DFT results

Cl on O's site in amorphous In-Ga-Zn oxide (In:Ga:Zn = 1:1:4)
functional: r2SCAN
remark: a learned potential made the glass; not checked against measurements; some of its traps are shallow in r2SCAN, and may ionise in a larger cell
σ of ε(+1/-1) over sites: 0.29 eV

pristine Ru(0001), triethylaluminium adsorbed on a full inhibitor layer of (dimethylamino)trimethylsilane (bound by SiMe3(NMe2) → SiC5H14N* + ½ H2; 1.9 per nm²), 1.57 nm² periodic slab model
functional: rev-vdW-DF2//r2SCAN+rVV10
remark: not checked against measurements; the inhibitors move aside, over an unknown barrier
ΔE$_{ads}$ for the molecularly adsorbed state (negative = stable): -0.71 eV